Simulation summary

Task: estimate the DFT-r2SCAN result for Sn₂ZnMgO₆ (space group R3) (in the ZnCdSn₂O₆ lattice).
Answer: harmonic average of the effective mass of holes over crystal directions 2.024 m0

Task: estimate the DFT-r2SCAN result for AuAg₃O₆ (space group P1).
Answer: harmonic average of the effective mass of holes over crystal directions 2.745 m0

Task: estimate the HLE16 result for MgPb₃S₄ (space group P4/mmm) (biaxial ε∥ = +1%, (001) plane).
Answer: harmonic average of the effective mass of holes over crystal directions 0.246 m0

Q: What does MS2 give for MnMg₂Se₃ (space group Imm2) (under 4 GPa) (remark: doubtful)?
A: The harmonic average of the effective mass of holes over crystal directions is 0.531 m0.

Q: What does DFT-PBEsol give for Cs4Ag2AsBi (space group Amm2)?
A: The harmonic average of the effective mass of holes over crystal directions is 1.093 m0.

Task: estimate the r2SCAN+D3(BJ) result for 1T-HfS2 (space group P-3m1) (+2% uniaxial strain along [0001]).
Answer: harmonic average of the effective mass of holes over crystal directions 0.814 m0, total energy per atom referenced to zero strain 0.757 meV atom⁻¹ and σ (uniaxial, tension positive) 0.628 GPa

Q: What does DFT (LDA) give for Ba2GaNbO6 (space group P4/mmm) (remark: doubtful)?
A: The harmonic average of the effective mass of holes over crystal directions is 1.380 m0.

Q: What does GLLB-SC give for N2O (space group Pnma) (remark: doubtful)?
A: The harmonic average of the effective mass of holes over crystal directions is 3.877 m0.

Q: What does rev-vdW-DF2 give for Ga5Al3Se7S (space group P3m1) (at 0.5 GPa)?
A: The harmonic average of the effective mass of holes over crystal directions is 0.318 m0.

Q: What does DFT-r2SCAN give for AlAg₂NaCl₆ (space group R3) (biaxial ε∥ = +2.4%, (101̄0) plane) (remark: doubtful)?
A: The harmonic average of the effective mass of holes over crystal directions is 4.016 m0.

Task: estimate the PBEsol+D3(BJ) result for wurtz-stannite GaCd₂AgS₄ ((001) plane strained biaxially by -4.5%, remaining dimensions unchanged).
Answer: harmonic average of the effective mass of holes over crystal directions 0.420 m0

Q: What does GLLB-SC give for Cd₆Hg₂S₇Se (space group P3m1)?
A: The harmonic average of the effective mass of holes over crystal directions is 0.401 m0.

Task: estimate the DFT-r2SCAN result for Nb₃Bi₄LiO₁₄ (space group C2/c) ([001]–[010] shear strain: +3%).
Answer: harmonic average of the effective mass of holes over crystal directions 1.291 m0, total energy per atom referenced to zero strain 2.074 meV atom⁻¹ and stress in shear 1.619 GPa

Q: What does DFT-r2SCAN give for Pb₃MgSe₄ (space group P4̄3m)?
A: The harmonic average of the effective mass of holes over crystal directions is 0.529 m0.

Q: What does rev-vdW-DF2 give for orpiment (arsenic(III) sulfide) (biaxial ε∥ = +2%, (010) plane)?
A: The harmonic average of the effective mass of holes over crystal directions is 0.838 m0, the total energy per atom referenced to zero strain is 4.396 meV atom⁻¹ and the mean in-plane stress σ∥ (positive = tensile) is 1.547 GPa.

Q: What does mBEEF give for In₂S₃ (indium(III) sulfide) (space group Cc) (uniaxial [010] strain of -4.5%)?
A: The harmonic average of the effective mass of holes over crystal directions is 1.447 m0.

Q: What does DFT-PBEsol give for V₂HgZnO₇ (space group C2/m) (C2 configuration, 67% heteroatomic pairs)?
A: The harmonic average of the effective mass of holes over crystal directions is 2.038 m0, the 50th-percentile optical transition energy is 5.100 eV and the relative energy vs. the C2 ordering with 100% heteroatomic pairs is 1.330 meV atom⁻¹.

Task: estimate the DFT (LDA) result for Al₃InSTe₅ (space group Cm).
Answer: harmonic average of the effective mass of holes over crystal directions 0.419 m0

Q: What does r2SCAN+rVV10 give for WMo₃O₁₂ (space group Cm) ((001) plane strained biaxially by +3%, remaining dimensions unchanged) (remark: doubtful)?
A: The harmonic average of the effective mass of holes over crystal directions is 1.894 m0.

Task: estimate the DFT-r2SCAN result for CuYGeS₃ (space group P2₁/m).
Answer: harmonic average of the effective mass of holes over crystal directions 1.148 m0

Task: estimate the TPSS result for ZnBa₂B₂O₆ (space group R3̄m).
Answer: harmonic average of the effective mass of holes over crystal directions 1.320 m0

Task: estimate the HISS result for C₈H₁₆N₂O₈S₂ (space group P1̄) (uniaxially strained by -1.5% along [001], zero transverse strain) (remark: doubtful).
Answer: harmonic average of the effective mass of holes over crystal directions 8.256 m0

Q: What does r2SCAN+rVV10 give for Pb₃Cl₄Br₂ (space group P3̄m1) (remark: doubtful)?
A: The harmonic average of the effective mass of holes over crystal directions is 2.006 m0.

Q: What does GLLB-SC give for SO2 (space group Aea2) (+2% uniaxial strain along [010])?
A: The harmonic average of the effective mass of holes over crystal directions is 2.548 m0.

Q: What does r2SCAN+D3(BJ) give for C16H4F10N4 (space group P-1) (at 1 GPa) (remark: doubtful)?
A: The harmonic average of the effective mass of holes over crystal directions is 2.359 m0.

Q: What does DFT-r2SCAN give for H₈NC₃Cl (space group P2₁/c) (uniaxial [010] strain of +1.2%)?
A: The harmonic average of the effective mass of holes over crystal directions is 3.303 m0.

Q: What does DFT-r2SCAN give for C₅H₄N₂O₃S₂ (space group P1̄) (biaxial ε∥ = -3.6%, (001) plane)?
A: The harmonic average of the effective mass of holes over crystal directions is 1.740 m0.

Q: What does GLLB-SC give for RbTe (space group P6̄2m) (under 0.5 GPa)?
A: The harmonic average of the effective mass of holes over crystal directions is 1.522 m0.

Task: estimate the TASK result for Ag₂BeSiTe₃S (space group P1).
Answer: harmonic average of the effective mass of holes over crystal directions 0.298 m0

Q: What does DFT-HSE06 give for CsMnBr₃ (cesium manganese bromide) (space group P6₃/mmc) (biaxial ε∥ = +1%, (0001) plane) (remark: not the ground state; doubtful)?
A: The harmonic average of the effective mass of holes over crystal directions is 1.024 m0.

Task: estimate the r2SCAN+D3(BJ) result for C3Cl3N3 (space group C2/c) (at 2 GPa) (remark: doubtful).
Answer: harmonic average of the effective mass of holes over crystal directions 1.493 m0

Task: estimate the DFT-PBEsol result for SnNa₂BrI₃ (space group I4mm).
Answer: harmonic average of the effective mass of holes over crystal directions 0.113 m0